DFT results

trigonal ordered Ga₀.₅Al₀.₅N (P3m1, trigonal), (11-20) surface, 9.5 Å slab
functional: r2SCAN+D3(BJ)
computed bandgap energy: 2.7 eV